DFT results

When rhombohedral La$_{2}$Mg$_{12}$Ag$_{5}$ [#166] is calculated with DFT (r2SCAN), the wavelength of the reflectance dip is 480 nm and the dip reflectance is 53 %.

When tetragonal YPdAl$_{6}$ [#123] is calculated with DFT (r2SCAN), the wavelength of the reflectance dip is 490 nm and the dip reflectance is 58 %.

We ran DFT (r2SCAN) on Ca2AgAl4Si3 [P-4m2] and found that its wavelength of the reflectance dip is 570 nm and its dip reflectance is 52 %.

We ran DFT (r2SCAN) on hexagonal CaYRh$_{4}$Sn$_{2}$ [#187] and found that its wavelength of the reflectance dip is 540 nm and its dip reflectance is 51 %.

When cubic La$_{6}$Mg$_{23}$P [#225] is calculated with DFT (r2SCAN), the wavelength of the reflectance dip is 460 nm and the dip reflectance is 56 %.

When NbO-type MoN is calculated with DFT (r2SCAN), the wavelength of the reflectance dip is 520 nm and the dip reflectance is 48 %.

When tetragonal Ba$_{2}$SrCaCu [#123] is calculated with DFT (r2SCAN), the wavelength of the reflectance dip is 440 nm and the dip reflectance is 35 %.

We ran DFT (r2SCAN) on tetragonal HfPtCu [#107] and found that its wavelength of the reflectance dip is 400 nm and its dip reflectance is 40 %.

We ran DFT (r2SCAN) on RuO3 [P6322] and found that its wavelength of the reflectance dip is 560 nm and its dip reflectance is 47 %.

We ran r2SCAN+rVV10 on La3SnN [Pm-3m] and found that its wavelength of the reflectance dip is 420 nm and its dip reflectance is 40 %.

When rhombohedral Ag$_{3}$PdF$_{8}$ [#166] is calculated with DFT (r2SCAN), the wavelength of the reflectance dip is 620 nm and the dip reflectance is 15 %.

When orthorhombic ordered BaTe$_{0.5}$Se$_{1.5}$ [#71] is calculated with r2SCAN+rVV10, the wavelength of the reflectance dip is 440 nm and the dip reflectance is 27 %.

We ran DFT (r2SCAN) on monoclinic ScTaPt$_{4}$ [#12] and found that its wavelength of the reflectance dip is 630 nm and its dip reflectance is 47 %.

We ran DFT (r2SCAN) on monoclinic AgBiVO$_{5}$ [#15] and found that its wavelength of the reflectance dip is 610 nm and its dip reflectance is 14 %.

When tetragonal Ca$_{4}$In$_{2}$O [#141] is calculated with DFT (r2SCAN), the wavelength of the reflectance dip is 480 nm and the dip reflectance is 45 %.

We ran DFT (r2SCAN) on rhombohedral Y$_{2}$CuZn$_{16}$ [#160] and found that its wavelength of the reflectance dip is 560 nm and its dip reflectance is 55 %.

We ran DFT (r2SCAN) on tetragonal Sr$_{5}$PdAu$_{2}$ [#140] and found that its wavelength of the reflectance dip is 400 nm and its dip reflectance is 35 %.

We ran DFT (r2SCAN) on cubic LaYIn$_{2}$ [#225] and found that its wavelength of the reflectance dip is 510 nm and its dip reflectance is 58 %.

When rhombohedral YPd$_{2}$Al [#166] is calculated with DFT (r2SCAN), the wavelength of the reflectance dip is 400 nm and the dip reflectance is 36 %.

When modified-fluorite RuO$_{2}$ is calculated with DFT (r2SCAN), the wavelength of the reflectance dip is 470 nm and the dip reflectance is 16 %.

We ran DFT (r2SCAN) on PtAs [P-3m1] and found that its wavelength of the reflectance dip is 650 nm and its dip reflectance is 52 %.

When tetragonal ordered Zr$_{0.5}$Ti$_{0.5}$Ga [#123] is calculated with DFT (r2SCAN), the wavelength of the reflectance dip is 520 nm and the dip reflectance is 46 %.

We ran DFT (r2SCAN) on Yb4As2O [I4/mmm] and found that its wavelength of the reflectance dip is 580 nm and its dip reflectance is 21 %.

We ran DFT (r2SCAN) on Sc4NiIr2 [R-3m] and found that its wavelength of the reflectance dip is 430 nm and its dip reflectance is 37 %.

When La3AsS2 [Immm] is calculated with r2SCAN+rVV10, the wavelength of the reflectance dip is 660 nm and the dip reflectance is 7 %.

When orthorhombic Y$_{2}$Cu$_{3}$ [#63] is calculated with DFT (r2SCAN), the wavelength of the reflectance dip is 450 nm and the dip reflectance is 41 %.

We ran r2SCAN+rVV10 on orthorhombic La$_{4}$PdTe$_{3}$ [#65] and found that its wavelength of the reflectance dip is 650 nm and its dip reflectance is 19 %.

When tetragonal YSc$_{4}$Pd$_{5}$ [#123] is calculated with DFT (r2SCAN), the wavelength of the reflectance dip is 420 nm and the dip reflectance is 23 %.

When monoclinic Ba$_{2}$AuGaP [#11] is calculated with r2SCAN+rVV10, the wavelength of the reflectance dip is 610 nm and the dip reflectance is 28 %.

When ZrTe2 [R-3m] is calculated with r2SCAN+rVV10, the wavelength of the reflectance dip is 480 nm and the dip reflectance is 20 %.

We ran DFT (r2SCAN) on tetragonal ordered SrIn$_{0.5}$Al$_{0.5}$ [#123] and found that its wavelength of the reflectance dip is 570 nm and its dip reflectance is 56 %.

We ran DFT (r2SCAN) on orthorhombic Ba$_{4}$PtCu$_{3}$ [#25] and found that its wavelength of the reflectance dip is 480 nm and its dip reflectance is 41 %.